Simulation summary

| Crystal | Space group | System | Theory | Remark | Result |
|---|---|---|---|---|---|
| β-Ga2O3 | C2/m | beryllium-on-gallium substitution, Wyckoff position 4i, 4-fold coordinated by O, average bond length 1.85 Å | hybrid DFT (HSE06) | a charge may not be stable; the host's gap may be too narrow; not checked against measurements | transition level above valence band (+3/+2) 0.16 eV; transition level below conduction band (+3/+2) 4.06 eV |
| GaN | - | antisite nitrogen on the gallium sublattice, N↑ − N↓ equivalent to 0 μB at q = 0 and 1 μB at q = -1, higher-lying local minimum at q = 0 | DFT (r2SCAN) | this method missed its lab check | transition level above valence band (0/-1) 1.76 eV; transition level below conduction band (0/-1) 0.60 eV |
| InN | - | antimony-on-indium substitution | DD-RSH-CAM + a hydrogenic model with r2SCAN's band mass | an unsure finite-size correction; this method missed its lab check | transition level above valence band (+2/+1) 0.66 eV; transition level below conduction band (+2/+1) 0.02 eV; transition level above valence band (+1/0) 0.68 eV; transition level below conduction band (+1/0) 0.00 eV |
| cubic Sc2O3 | Ia-3 | interstitial As | DD-RSH-CAM | a lower state may be missing; the guest may have taken a host atom's site; the host's gap may be too wide; this method missed its lab check | transition level above valence band (+1/-3) 4.89 eV; transition level below conduction band (+1/-3) 2.38 eV |
| monoclinic HfO2 | P21/c | Ir on Hf's site, net spin 1 μB at charge 0 and 0 μB at charge -1 | HISS | this method missed its lab check | transition level above valence band (0/-1) 3.11 eV; transition level below conduction band (0/-1) 3.47 eV |
| AlN | - | tungsten in an interstitial position | hybrid DFT (HSE06) | a lower state may be missing; spin-orbit coupling matters here, and is left out; less sure for a partly filled d or f shell; the host's gap may be too narrow; this method missed its lab check | transition level above valence band (+3/+2) 2.14 eV; transition level below conduction band (+3/+2) 3.46 eV; transition level above valence band (+2/+1) 2.96 eV; transition level below conduction band (+2/+1) 2.63 eV; transition level above valence band (+1/0) 3.80 eV; transition level below conduction band (+1/0) 1.79 eV |
| c-BP | - | nitrogen in an interstitial position | G₀W₀@r2SCAN + r2SCAN relaxation energies | a lower state may be missing; not converged with the cell's size; not checked against measurements | transition level above valence band (+1/-1) 1.30 eV |
| Cd substituting for Sn in free-standing monolayer 1T-SnSe2 | - | - | hybrid DFT (HSE06) | a charge is only barely stable; such values missed their lab check | transition level above valence band (+2/+1) 0.57 eV; transition level below conduction band (+2/+1) 0.95 eV; transition level relative to the vacuum level (+2/+1) -6.00 eV; transition level above valence band (+1/0) 0.58 eV; transition level below conduction band (+1/0) 0.94 eV; transition level relative to the vacuum level (+1/0) -6.00 eV |
| MgO | - | boron-on-oxygen substitution | r2SCAN with HSE06 band edges | an unsure finite-size correction; the host's gap may be too narrow | transition level above valence band (+5/+4) 1.14 eV; transition level below conduction band (+5/+4) 5.40 eV; transition level above valence band (+4/+3) 1.63 eV; transition level below conduction band (+4/+3) 4.91 eV; transition level above valence band (+3/0) 3.35 eV; transition level below conduction band (+3/0) 3.19 eV |
| 4H-SiC | P6_3mc | platinum-on-carbon substitution, 2a site, CN = 4 (Si), d_avg = 1.89 Å | DD-RSH-CAM | spin-orbit coupling matters here, and is left out; less sure for a partly filled d or f shell; a charge may not be stable | transition level above valence band (+2/+1) 2.19 eV; transition level below conduction band (+2/+1) 1.15 eV; transition level above valence band (+1/0) 2.38 eV; transition level below conduction band (+1/0) 0.96 eV; transition level above valence band (0/-1) 3.26 eV; transition level below conduction band (0/-1) 0.07 eV |
| rutile GeO2 | P42/mnm | interstitial As | G₀W₀@r2SCAN + r2SCAN relaxation energies | a lower state may be missing; the guest may have taken a host atom's site; an unsure finite-size correction; the host's gap may be too narrow; not converged with the cell's size; not checked against measurements | transition level above valence band (+5/+3) 1.93 eV |
| substitutional defect Bi_O in an unsupported BiOCl sheet one monolayer thick | - | - | r2SCAN+rVV10 + SOC | the same atoms are lower as another defect; such values missed their lab check | transition level above valence band (+1/-1) 1.80 eV; transition level below conduction band (+1/-1) 1.05 eV; transition level relative to the vacuum level (+1/-1) -5.94 eV |
| C-type Y2O3 | - | platinum-on-yttrium substitution, substitutional on Wyckoff letter d (multiplicity 24), surrounded by 6 oxygen atoms averaging 2.28 Å away | DD-RSH-CAM | spin-orbit coupling matters here, and is left out; less sure for a partly filled d or f shell; the carriers may be the host's own; a charge may not be stable; the host's gap may be too wide | transition level above valence band (+3/+2) 1.25 eV; transition level below conduction band (+3/+2) 5.83 eV |
| alpha-Al2O3 | - | pair made of a carbon-on-aluminum substitution and a nitrogen-on-oxygen substitution, minimum-energy configuration at every charge state | DD-r2SCAN | not checked against measurements | transition level above valence band (0/-2) 6.53 eV; pressure coefficient of the transition level's height above the valence band (0/-2) 32 meV/GPa; pressure coefficient of the transition level's depth below the conduction band (0/-2) 19 meV/GPa |
| 2H-MoS2 | P63/mmc | As on S's site | DD-RSH-CAM | may be too deep; this method missed its lab check | transition level above valence band (0/-1) 0.14 eV; transition level below conduction band (0/-1) 1.33 eV |
| As substituting for S in free-standing monolayer 1T-HfS2 | - | - | dielectric-dependent range-separated hybrid r2SCAN | such values missed their lab check | transition level above valence band (0/-1) 1.30 eV; transition level below conduction band (0/-1) 1.75 eV; transition level relative to the vacuum level (0/-1) -6.19 eV |
| zincblende GeSi | F-43m | cadmium-on-silicon substitution | hybrid DFT (HSE06) | may be too deep; a charge may not be stable; a less sure level | transition level above valence band (+1/0) 0.08 eV; transition level below conduction band (+1/0) 1.01 eV |
| Mo_i in amorphous TiO2 | - | most stable site in each amorphous cell, cell-averaged | r2SCAN+rVV10 on r2SCAN geometries | not checked against measurements; a learned potential made the glass | transition level above valence band (+6/+5) 2.01 eV |
| β-Si3N4 | - | rhenium-on-silicon substitution | r2SCAN with HSE06 band edges | spin-orbit coupling matters here, and is left out; less sure for a partly filled d or f shell; the host's gap may be too narrow | transition level above valence band (+2/+1) 0.94 eV; transition level below conduction band (+2/+1) 4.82 eV; transition level above valence band (+1/0) 2.34 eV; transition level below conduction band (+1/0) 3.43 eV; transition level above valence band (0/-1) 3.58 eV; transition level below conduction band (0/-1) 2.19 eV |
| H_ad–Nb_Mo complex, free-standing 2H-phase MoTe2 single layer | - | - | r2SCAN+rVV10 + SOC | the same atoms are lower as another defect; such values missed their lab check | transition level above valence band (0/-1) 1.33 eV; transition level below conduction band (0/-1) -0.30 eV; transition level relative to the vacuum level (0/-1) -3.61 eV |
| hafnon (HfSiO4) | - | lanthanum-on-hafnium substitution, minimum-energy configuration at every charge state | HSEsol | not checked against measurements | transition level above valence band (+1/0) 0.29 eV; pressure coefficient of the transition level's height above the valence band (+1/0) -4 meV/GPa; pressure coefficient of the transition level's depth below the conduction band (+1/0) 27 meV/GPa |
| Pb substituting for Sn in free-standing monolayer 1T-SnS2 | - | - | dielectric-dependent range-separated hybrid r2SCAN | one charge is never the lowest in HSE06 (negative U); such values missed their lab check | transition level above valence band (+2/+1) 0.89 eV; transition level below conduction band (+2/+1) 2.70 eV; transition level relative to the vacuum level (+2/+1) -7.14 eV |
| InGaZnO4 | P2/m | gallium vacancy defect, ordered cations, ground-state configuration in each charge state | hybrid DFT (HSE06) | a doubtful state; not checked against measurements | transition level above valence band (0/-3) 1.68 eV |
| Nb on B's site in free-standing monolayer h-BN | - | - | rev-vdW-DF2 | such values missed their lab check | transition level above valence band (+2/+1) -1.58 eV; transition level relative to the vacuum level (+2/+1) -7.55 eV; transition level above valence band (+1/0) 1.32 eV; transition level relative to the vacuum level (+1/0) -4.65 eV |